Calculated properties

HfO2 (space group Pca21, no. 29), (O_i + O_i) complex, in its lowest form at each charge; DD-r²SCAN (remark: not checked against measurements); E(0/+2) - E_VBM 1.33 eV; ∂(ε(+2/0) − E_VBM)/∂P -14 meV/GPa; pressure coefficient of the (+2/0) transition level relative to the conduction band, as depth below the CBM 25 meV/GPa